{"compound": "Sc6GeP2S3", "space_group": "C2/m, monoclinic", "method": "r²SCAN", "mean atomic volume [Å³ per atom]": 18.7}